First-principles data

When BaF7HPb3 [Amm2] is calculated with DFT-PBEsol, the mean atomic volume is 17.6 A^3/atom.

We ran DFT-PBEsol on Al3AsP2 [P3m1] and found that its mean atomic volume is 21.3 A^3/atom.

We ran MACE-MPA-0 (machine-learned potential) on WMo3N2 [Imm2] and found that its mean atomic volume is 12.2 A^3/atom.

When Si2GeO6 [C2] is calculated with rigid-ion Morse (force field), the mean atomic volume is 13.7 A^3/atom.